DFT results

With r2SCAN+rVV10, we obtain for Mg2VN3 (Cmc21, No. 36) a magnetic moment per atom of 0.00 Bohr magnetons per atom.
Calculations on In3AsSe6 (P-1) with HSE06+D3 yield a magnetic moment per atom of 0.00 Bohr magnetons per atom.
Calculations on BiCuCl2F2 (C2/c) with r²SCAN yield a magnetic moment per atom of 0.00 Bohr magnetons per atom.
With r²SCAN, we obtain for Li19Zr9CN17 (Cm) a magnetic moment per atom of 0.00 Bohr magnetons per atom.
Calculations on K2Hf3Pd9As3P4 (Pm) with r2SCAN+rVV10 yield a magnetic moment per atom of 0.00 Bohr magnetons per atom.
With r2SCAN+rVV10, we obtain for RbIn3As2Te2 (I-4m2, No. 119) a magnetic moment per atom of 0.00 Bohr magnetons per atom.
With r²SCAN, we obtain for Ca2B2O5 (P-1, No. 2) a magnetic moment per atom of 0.00 Bohr magnetons per atom.
With HSE06, we obtain for Bi2MgPtO6 (P21/c) a magnetic moment per atom of 0.00 Bohr magnetons per atom.
Calculations on CsZr4N5 (R-3m, No. 166) with r²SCAN yield a magnetic moment per atom of 0.00 Bohr magnetons per atom.
With r²SCAN, we obtain for TaNi4Pb (Cmcm) a magnetic moment per atom of 0.00 Bohr magnetons per atom.
Calculations on Zn4Ga3Al5O16 (R32, No. 155) with HSE06 yield a magnetic moment per atom of 0.00 Bohr magnetons per atom.
Calculations on LaNiNH2 (P4/mmm, No. 123) with r²SCAN yield a magnetic moment per atom of 0.00 Bohr magnetons per atom.
With r2SCAN+rVV10, we obtain for SrSn2Se5 (Cmcm, No. 63) a magnetic moment per atom of 0.00 Bohr magnetons per atom.
With r²SCAN, we obtain for Zr11TiGe2N4Te2 (Pmm2, No. 25) a magnetic moment per atom of 0.00 Bohr magnetons per atom.
With r²SCAN, we obtain for ErCuW2O8 (P2/c, No. 13) (remark: 4f moments left out) a magnetic moment per atom of 0.00 Bohr magnetons per atom.
Calculations on SrGd2HfO6 (Cmc21, No. 36) with r²SCAN yield a magnetic moment per atom of 0.00 Bohr magnetons per atom.
With r²SCAN, we obtain for Cu3PSe2S2 (Pc, No. 7) a magnetic moment per atom of 0.00 Bohr magnetons per atom.
Calculations on Fe4Co3 (R-3m) with r²SCAN yield a magnetic moment per atom of 2.37 Bohr magnetons per atom.
With r2SCAN+rVV10, we obtain for KInF3 (P21/c, No. 14) a magnetic moment per atom of 0.00 Bohr magnetons per atom.
With r²SCAN, we obtain for Cu3Au-type Pd3Pb a magnetic moment per atom of 0.00 Bohr magnetons per atom.
With r2SCAN+U, we obtain for CsNi3FeO8 (R-3m, No. 166) a magnetic moment per atom of 0.00 Bohr magnetons per atom.
With r2SCAN+rVV10, we obtain for Pb11In6SnTe12I6 (P2, No. 3) a magnetic moment per atom of 0.00 Bohr magnetons per atom.
With r²SCAN, we obtain for LuFe2P2 (I4/mmm, No. 139) a magnetic moment per atom of 0.00 Bohr magnetons per atom.
With r2SCAN+rVV10, we obtain for Na3Cu26 (P21/m) a magnetic moment per atom of 0.00 Bohr magnetons per atom.